Simulation summary

At the vdW-DF-cx level, an isolated sheet of monoclinic Bi$_{2}$InSbS$_{2}$Te$_{4}$ [Pm] (layer count 1) (remark: doubtful) shows an EA of 4.5 eV.
At the r2SCAN+D3(BJ) level, a sheet of BiSbS3 [C2/m] (2 layers) shows an electron effective mass m* of 0.16 mₑ.
According to r2SCAN+D4, trigonal Ga$_{3}$AsSb$_{2}$ [P3m1] (remark: doubtful) has a density of states N(E) averaged over approximately E$_{F}$ ± 0.2 eV of 0.022 states/eV per atom.
According to PBEsol, monoclinic GeSn$_{5}$N$_{8}$ [Pm] has a D$_{calc}$ of 5.910 g/cm³, a ⟨d$_{NN}$⟩ of 1.978 Å, a lattice parameter a of 8.563 Å, a unit-cell parameter b of 3.370 Å, a unit cell dimension c of 8.679 Å and a β angle of the conventional unit cell of 119.2 °.
According to PBE, an alpha-copper indium diselenide(110) slab (8.3 Å thick) has a computed band gap E$_{g}$ of 0.6 eV. In experiments on bulk CuInSe2 (chalcopyrite, I-42d), the band gap is 1.04 eV.
According to PBEsol, N replacing C (next to 4 Hf and 2 V) in orthorhombic VHf$_{2}$NbC$_{4}$ [Pmmm] (with 12.5% nitrogen) has a density of states N(E) averaged over approximately E$_{F}$ ± 0.4 eV of 0.320 states/eV per atom.
At the PBE+D3(BJ) level, a neutral Se-on-Mo antisite (next to 3 S and 3 Se) in Mo2SSe3 [P3m1] (24-atom cell, from the pure elements) shows a ΔE$_{f}$ of 5.4 eV.
According to PBEsol, the (010) surface of Al2AsP [Pmc21] (13.6 Å film) has a surface energy per unit area of 0.8 J/m².
According to PBEsol, HfZrO4 [Pmmn] has a lattice parameter a of 3.576 Å, a unit-cell parameter b of 3.576 Å, a unit cell dimension c of 10.34 Å, a D$_{calc}$ of 8.381 g/cm³, a ⟨d$_{NN}$⟩ of 2.067 Å and a min. internuclear distance of 2.064 Å.
According to PBEsol, the (100) surface of CaPd2Ge2 [I4/mmm] (8.5 Å film) has a density of states N(E) averaged over approximately E$_{F}$ ± 0.2 eV of 0.539 states/eV per atom.
At the LDA level, a neutral Ga vacancy (site 1 of 2) in AlGaN2 [P3m1] (32-atom cell) (remark: doubtful: the moment doesn't fit the electron count, so bands are partly filled on this k-mesh) shows a total magnetization of the cell of 2.772 Bohr magnetons and a max. atomic spin moment m$_{s}$ of 0.677 Bohr magnetons.
According to PBEsol+D3, a trigonal In$_{2}$AlPAs$_{2}$(11$\bar{2}$0) slab [P3m1] (6.3 Å thick) has an EA of 4.6 eV.
According to PBEsol, an orthorhombic CoNiSi$_{2}$(010) slab [Pmc2$_{1}$] (11.5 Å thick) has a density of states N(E) averaged over approximately E$_{F}$ ± 0.2 eV of 0.489 states/eV per atom.
At the PBE level, a neutral Sn vacancy in SnGe2Si5 [R3m] (32-atom cell, from the pure elements) (remark: doubtful) shows a ΔE$_{f}$ of 2.1 eV.
At the r2SCAN level, cubic Cu$_{4}$Br$_{3}$Cl [P$\bar{4}$3m] shows a m$_{h}$* (harmonic average over directions) of 0.721 mₑ, a G$_{VRH}$ of 11.04 GPa, an E$_{Hill}$ of 30.91 GPa, a largest normal-mode wavenumber at the simulation cell's Brillouin-zone center of 216.8 cm^-1, an energy of mixing ΔE$_{mix}$ (reference states: CuCl and CuBr, both in space group F$\bar{4}$3m) of 2.805 meV atom⁻¹ and a ν (Hill average) of 0.399.
At the HSE06 level, an orthorhombic KScBr$_{4}$(010) slab [Cmmm] (21.2 Å thick) shows an IP of 7.6 eV.